First-principles data

an isolated pair of neutral Na and Pb atoms, lowest electronic state found, spin-unrestricted; scalar-relativistic r²SCAN; ⟨S²⟩ at 1.2 Å 3.75; ⟨S²⟩ at 1.3 Å 3.75; ⟨S²⟩ at 1.4 Å 3.75; ⟨S²⟩ at 1.5 Å 3.75; ⟨S²⟩ at 1.6 Å 3.75; ⟨S²⟩ at 1.8 Å 3.75